| crystal | symmetry | functional | result |
|---|---|---|---|
| NbYAsO | P4/nmm, No. 129 | r2SCAN | Y–O nearest-neighbor distance 2.25 angstrom; Nb–As nearest-neighbor distance 2.66 angstrom |
| Tb7IrBr12 | R-3 | r²SCAN+rVV10 | Tb–Ir nearest-neighbor distance 2.66 angstrom; Tb–Br nearest-neighbor distance 2.82 angstrom |
| AgPd2Y | Fm-3m, No. 225 | r2SCAN | Pd–Ag nearest-neighbor distance 2.88 angstrom; Y–Pd nearest-neighbor distance 2.88 angstrom |
| Zr2MnNa2Se6 | C2/m, No. 12 | r²SCAN+rVV10 | Zr–Se nearest-neighbor distance 2.69 angstrom; Mn–Se nearest-neighbor distance 2.72 angstrom; Na–Se nearest-neighbor distance 2.94 angstrom |